* hydrogenated a-Si containing 10 atomic percent hydrogen (represented by H12Si108), one Kr atom, at one cell's lowest site, centred 2.48 Å from the nearest atom of the undisturbed glass, closest contact Kr to H 2.69 Å, at rest: r2SCAN+rVV10 (remark: a learned potential made the glass) Kr Bader charge -0.02 e, maximum atomic displacement of the glass 0.24 angstrom, strain energy stored in the glass 0.07 eV